First-principles data

Task: estimate the r2SCAN+rVV10 result for (Mg, Sn)-codoped w-AlN with Mg on 8.33% and Sn on 8.33% of cation sites (zero stress, one Al₄₀Mg₄Sn₄N₄₈ special quasirandom structure (SQS), single-domain) (remark: not checked against measurements).
Answer: piezoelectric coefficient e33 1.64 C m⁻², piezoelectric coefficient e31 -0.64 C m⁻², piezoelectric coefficient e15 -0.36 C m⁻² and e31,f piezoelectric coefficient of a substrate-clamped film -1.16 C m⁻²

Q: What does r2SCAN give for Ge-doped polar orthorhombic Hf₀.₂₅Zr₀.₇₅O₂ (Pca2₁) with Ge on 3.12% of cation sites (fully relaxed (zero stress), one Zr₂₄Hf₇GeO₆₄ SQS realization, single ferroelectric domain, Voigt axes 1 ∥ long lattice vector and 3 ∥ P counted from fluorite) (remark: not checked against measurements)?
A: The piezoelectric coefficient e33 is -1.54 C m⁻², the piezoelectric coefficient e31 is -2.21 C m⁻², the piezoelectric coefficient e32 is -1.82 C m⁻², the piezoelectric coefficient e15 is -0.39 C m⁻² and the piezoelectric coefficient e24 is 0.80 C m⁻².

Q: What does LDA give for Zn₀.₆₇Mg₀.₃₃O (wurtzite), Hf content 2.08% of cation sites, compensating cation vacancies 2.08% of cation sites (zero stress, one Zn₃₀Mg₁₆HfO₄₈ special quasirandom structure (SQS), single-domain) (remark: not checked against measurements)?
A: The piezoelectric coefficient e33 is 1.85 C m⁻², the piezoelectric coefficient e31 is -0.61 C m⁻², the piezoelectric coefficient e15 is -0.43 C m⁻² and the e31,f piezoelectric coefficient of a substrate-clamped film is -1.98 C m⁻².

Task: estimate the LDA result for Sc-doped wurtzite AlN with Sc on 16.7% of cation sites (zero stress, one Al₄₀Sc₈N₄₈ special quasirandom structure (SQS), single-domain).
Answer: piezoelectric coefficient e33 2.18 C m⁻², piezoelectric coefficient e31 -0.75 C m⁻², piezoelectric coefficient e15 -0.32 C m⁻² and e31,f piezoelectric coefficient of a substrate-clamped film -1.82 C m⁻²

Task: estimate the PBEsol result for Pca2₁ HfO₂ ((011) film, equibiaxial strain +1%, single domain, long axis labelled 1, polarization axis labelled 3 with its sense taken from the fluorite parent) (remark: not checked against measurements).
Answer: piezoelectric coefficient e33 -1.42 C m⁻², piezoelectric coefficient e31 -2.01 C m⁻², piezoelectric coefficient e32 -1.55 C m⁻², piezoelectric coefficient e15 -0.36 C m⁻² and piezoelectric coefficient e24 0.63 C m⁻²

Q: What does LDA give for La-doped wurtzite Al₀.₇₅Sc₀.₂₅N with La on 8.33% of cation sites ((0001)-oriented film at -3% biaxial strain, single Al₃₂Sc₁₂La₄N₄₈ special quasirandom structure, monodomain) (remark: not checked against measurements)?
A: The piezoelectric coefficient e33 is 1.96 C m⁻², the piezoelectric coefficient e31 is -0.77 C m⁻², the piezoelectric coefficient e15 is -0.73 C m⁻² and the e31,f piezoelectric coefficient of a substrate-clamped film is -1.70 C m⁻².

Q: What does r2SCAN+rVV10 give for (Li, Sc)-codoped w-ZnO with Li on 4.17% and Sc on 4.17% of cation sites (zero stress, one Zn₄₄Li₂Sc₂O₄₈ special quasirandom structure (SQS), single-domain) (remark: not checked against measurements)?
A: The piezoelectric coefficient e33 is 1.41 C m⁻², the piezoelectric coefficient e31 is -0.66 C m⁻², the piezoelectric coefficient e15 is -0.50 C m⁻² and the e31,f piezoelectric coefficient of a substrate-clamped film is -1.46 C m⁻².

Task: estimate the LDA result for (Ca, Hf)-codoped w-GaN with Ca on 16.7% and Hf on 16.7% of cation sites ((0001)-oriented film at 0% biaxial strain, single Ga₃₂Ca₈Hf₈N₄₈ special quasirandom structure, monodomain) (remark: not checked against measurements).
Answer: piezoelectric coefficient e33 1.51 C m⁻², piezoelectric coefficient e31 -0.60 C m⁻², piezoelectric coefficient e15 -0.32 C m⁻² and e31,f piezoelectric coefficient of a substrate-clamped film -1.41 C m⁻²

Q: What does PBEsol give for Ga-doped wurtzite Al₀.₇₅Sc₀.₂₅N with Ga on 16.7% of cation sites ((0001)-oriented film at +3% biaxial strain, single Al₂₈Sc₁₂Ga₈N₄₈ special quasirandom structure, monodomain) (remark: not checked against measurements)?
A: The piezoelectric coefficient e33 is 3.09 C m⁻², the piezoelectric coefficient e31 is -0.59 C m⁻², the piezoelectric coefficient e15 is -0.12 C m⁻² and the e31,f piezoelectric coefficient of a substrate-clamped film is -2.74 C m⁻².

Q: What does LDA give for Sc-doped polar orthorhombic (Pca2_1) Hf₀.₅Zr₀.₅O₂ with Sc on 6.25% of cation sites, compensating vacancies on 1.56% and uncompensated vacancies on 3.12% of the O sites (fully relaxed (zero stress), one Hf₁₅Zr₁₅Sc₂O₆₁ SQS realization, single ferroelectric domain, Voigt axes 1 ∥ long lattice vector and 3 ∥ P counted from fluorite) (remark: not checked against measurements)?
A: The piezoelectric coefficient e33 is -1.81 C m⁻², the piezoelectric coefficient e31 is -0.96 C m⁻², the piezoelectric coefficient e32 is -1.40 C m⁻², the piezoelectric coefficient e15 is -0.12 C m⁻² and the piezoelectric coefficient e24 is 0.70 C m⁻².

Q: What does r2SCAN give for Al/Ta co-substituted Pca2₁ ZrO₂ (Al on 6.25% of cation sites, Ta on 6.25% of cation sites) (fully relaxed (zero stress), one Zr₂₈Al₂Ta₂O₆₄ SQS realization, single ferroelectric domain, Voigt axes 1 ∥ long lattice vector and 3 ∥ P counted from fluorite) (remark: not checked against measurements)?
A: The piezoelectric coefficient e33 is -1.88 C m⁻², the piezoelectric coefficient e31 is -3.05 C m⁻², the piezoelectric coefficient e32 is -2.24 C m⁻², the piezoelectric coefficient e15 is -0.51 C m⁻² and the piezoelectric coefficient e24 is 0.87 C m⁻².

Task: estimate the HSE06 result for o-HfO₂:Zr (Pca2₁, 50% of cations) with the dopants filling successive neighbouring cation planes stacked along [100] (0 GPa, relaxed Hf₁₆Zr₁₆O₆₄ supercell, single domain, 1-axis on the long axis, 3-axis on the polarization vector as defined from cubic fluorite) (remark: not checked against measurements).
Answer: piezoelectric coefficient e33 -1.36 C m⁻², piezoelectric coefficient e31 -1.92 C m⁻², piezoelectric coefficient e32 -1.60 C m⁻², piezoelectric coefficient e15 -0.31 C m⁻² and piezoelectric coefficient e24 0.59 C m⁻²